First-principles data

Crystal; System; Method; Remark; Initial-state contribution to the B 1s XPS binding-energy shift from the pristine crystal, averaged over 6 atoms 2.5 Å from the defect centre [eV]; Initial-state ΔBE(B 1s) vs. defect-free crystal (single atom at r = 3.6 Å from defect center) [eV]
h-BN; Be substituting for B (BeB), at the measured lattice, charge -1; r2SCAN; such values missed their lab check, which had only other elements; -1.42; -0.51